{"formula": "Si", "case": "selenium at a substitutional site, charge +1, spin 1/2, about Td symmetry, nucleus: Si with 4 Si at 2.35 to 2.36 Å, 3.86 Å from the atom with the most spin, mean of 12 alike", "xc": "HSE", "remark": "the isotropic part lacks core polarization", "A_iso(²⁹Si) [MHz]": -3.75, "A_dip(²⁹Si) (A∥ = A_iso + 2A_dip) [MHz]": -0.46}